Computed values

Within GGA-PBEsol, La4Cd2Zn2Sb3PO4 (Fmm2) is found to have an energy of mixing ΔE_mix (reference states: La2CdZnSb2O2 and La2CdZnP2O2, both in space group P-4m2) of 11.44 meV/atom.